Computed values

| Compound | Symmetry | Case | Functional | Remark | Classical electron capture barrier at charge +2 from the configuration coordinate diagram [eV] | Electron capture barrier from Marcus theory (initial charge state +2) [eV] |
|---|---|---|---|---|---|---|
| monoclinic hafnium(IV) oxide | P2<sub>1</sub>/c | P-for-O substitution, O site in a shell of 3 Hf, mean radius 2.08 Å, charge states +2 and +1 with net moments of 1 μB and 0 μB respectively, the +1 state being metastable | DD-r2SCAN | it has rearranged away from the named sites; one charge is never the lowest (negative U); such barriers missed their lab check, and real ones can be far lower | 1.64 | 1.49 |